Calculated properties

r²SCAN+rVV10 predicts that the (20-23) surface of La2Ni2Te [P-6m2] (no spin) has a surface energy of 1.0 J/m2.